Task: estimate the r²SCAN+rVV10 result for Ag2PbTe2 (P-3m1).
Answer: volumetric mass density 8.02 g/cm^3 and cohesive energy 3.11 eV per atom